When Ca2AlPN4 (space group Pmmn) is calculated with DFT-HSE06, the computed energy band gap is 2.58 eV.
We ran HSEsol on Al2(CN2)3 (space group R-3c) and found that its computed minimum vertical gap between the valence and conduction bands is 4.20 eV, its ρ is 2.51 g/cm^3 and its formation energy ΔEcp relative to the most competing phases is 100 meV/atom.
When CaNiGe2 (space group Cmcm) is calculated with r2SCAN, for the best-conducting or the mean polarisation (remark: above a zero of ε1 at 2.19 eV that is too damped to count), the energy of the first plasmon for the polarisation of highest conductivity or averaged over polarisations is 15.50 eV.
We ran DFT-HSE06 on Sc4GeTe4 (space group C2/m) and found that its computed energy band gap is 0.00 eV.
We ran DFT-r2SCAN on LiCa2Al3 (space group R-3m) and found that its r2SCAN Fermi-surface spread of the superconducting gap Δk, including any spin-orbit correction is 55 %, its clean-limit London penetration depth (r2SCAN, with any spin-orbit correction) is 49 nm, its coherence length ξ of the defect-free superconductor from r2SCAN, with any correction for spin-orbit interaction is 479 nm, its r2SCAN λ⟨ω²⟩ with spin-orbit correction where applied is 275 meV² and its r2SCAN logarithmically averaged phonon energy ħω_log, with the spin-orbit coupling correction if any is 21.6 meV.
We ran DFT-r2SCAN on ordered UGe1.5Si1.5 (space group Pmmm) and found that its V/N is 17.6 A^3/atom.
When Ti2Sn3O10 (space group Cmm2) is calculated with G0W0 with the Bethe-Salpeter equation (from r2SCAN), the computed optical energy gap from BSE on top of G0W0 is 3.37 eV, the lowest zero-momentum exciton energy EX (G0W0/BSE) is 3.37 eV and the computed Eb of the optical-gap exciton is 0.51 eV.
We ran Boltzmann equation in r2SCAN on ilmenite-type MnSnO3 (space group R-3) and found that its r2SCAN BTE coherent share of κ_lat at 300 K is 4.11 % and its r2SCAN average phonon linewidth-to-frequency ratio at 300 K is 2.1 %.
We ran DFT-r2SCAN on YThCo4B4 (space group P4/mmm) and found that its ρ is 8.18 g/cm^3, its formation energy ΔEcp relative to the most competing phases is 0 meV/atom, its cohesive energy of the solid is 5.88 eV/atom and its N(EF) is 0.29 per eV per atom.
We ran r2SCAN+rVV10 on La2SnO5 (space group C2/c) and found that its compression modulus is 65 GPa.
When ZnAlPSe (space group R3m) is calculated with HSEsol, the ΔEf is -0.77 eV/atom.
We ran DFT-r2SCAN on strontium dioxide (space group I4/mmm) and found that its ρ is 4.76 g/cm^3, its formation energy ΔEcp relative to the most competing phases is 9 meV/atom and its cohesive energy of the solid is 4.58 eV/atom. In the lab, SrO2 (I4/mmm) shows a density of 4.78 g/cm³.
We ran r2SCAN with the coupling to phonons on Er2Ni2Sn (space group P4/mbm) and found that its electronic specific heat coefficient γ calculated with r2SCAN is 8.87 mJ/(mol K²).
When lanarkite-type lead oxymolybdate is calculated with DFT-HSE06, the computed minimum vertical gap between the valence and conduction bands is 4.07 eV.
We ran DFT-r2SCAN on ordered YMg1.5Zn1.5 (space group R3m) and found that its r2SCAN λ⟨ω²⟩ with spin-orbit correction where applied is 90 meV² and its r2SCAN logarithmically averaged phonon energy ħω_log, with the spin-orbit coupling correction if any is 13.7 meV.
When PdCu5Ga2 (space group Pbam) is calculated with Meep, on r2SCAN, the wire-grid extinction ratio (ER) at λ = 365 nm is 18.4 dB and the transmission of the wire grid at 365 nm is 62 %.
When Ga2SnTe (space group I-42d) is calculated with r2SCAN's bands fitted to HSE06's (with spin-orbit coupling), the HSE06+SOC band gap of the bands used is 0.56 eV.
We ran strained cells' levels (r2SCAN, without spin-orbit coupling) on SiTe2 (space group C2/c) (temperature: 600, bands: hse06, carriers: holes, doping: 19) and found that its hole deformation potential is 1.9 eV.
When MgMn2 (space group P63/mmc) (double counting: fixed, bands: r2scan, kelvin: 600, wavelength: 5000) is calculated with r2SCAN+DMFT at 600 K with a fixed double counting, paramagnetic, from the conductivity under 0.5 eV, the DMFT plasma frequency from the optical conductivity below 0.5 eV is 3.82 eV.
When Hf2Ta2Al3(10-10) (space group P6/mmm) is calculated with DFT-r2SCAN, the E_surf is 2.24 J m-2.
We ran DFT-HSE06 on CdZnPb2As4 (space group I-4) and found that its computed energy band gap is 0.00 eV.
When Ca2Si2Sb3P(30-1) (space group C2) is calculated with DFT-r2SCAN, the E_surf is 0.52 J m-2.
When Sc5Bi4Te (space group I4/m) is calculated with DFT-PBEsol, the modulus of rigidity is 35 GPa and the Young's modulus E is 90 GPa.
When Y3Rh7P4 (space group C2/m) is calculated with DFT-r2SCAN, the modulus of rigidity is 80 GPa and the Young's modulus E is 207 GPa.
We ran DFT-r2SCAN on Lu2PdSi3 (space group Pmm2) and found that its magnetic moment is 0.00 μ_B/atom.
We ran r2SCAN+rVV10 on TiTaMo (space group I4mm) and found that its V/N is 16.6 A^3/atom.
When CsCl-type ScAu(111) is calculated with r2SCAN+rVV10, the work function Φ is 3.32 eV.
When AgAl2AsSe2 (space group I-4m2) (temperature: 300) is calculated with Boltzmann equation in PET-MAD, on a structure that the potential relaxed and DFT didn't, the wave-like tunneling fraction of κL at 300 K from the Boltzmann transport equation with a machine learning potential is 3.96 %, the four-phonon scattering fraction for heat-carrying phonons at 300 K (BTE, MLIP) is 23.2 %, the κ-weighted median phonon MFP (MLIP, BTE, 300 K) is 17.5 nm, the lattice thermal conductivity along the a axis at 300 K from the Boltzmann transport equation with a machine learning interatomic potential is 3.38 W/m-K, the lattice thermal conductivity along the b axis at 300 K from the Boltzmann transport equation with a machine-learning potential is 3.38 W/m-K and the κph ∥ c (300 K, BTE, ML potential) is 1.40 W/m-K.
We ran DFT-HSE06 on SrAg2SiSe4 (space group I222) and found that its computed minimum vertical gap between the valence and conduction bands is 1.34 eV and its computed Eg (with SOC) is 0.97 eV.
When Al4SiO8 (space group C2/m) is calculated with DFT-HSE06, the ΔEf is -3.04 eV/atom.
We ran DFT-r2SCAN on PdAu7 (space group Fm-3m) and found that its magnetic moment is 0.00 μ_B/atom.
We ran DFT-r2SCAN on ZnRuO4 (space group P2/c) and found that its ΔEf is -1.13 eV/atom.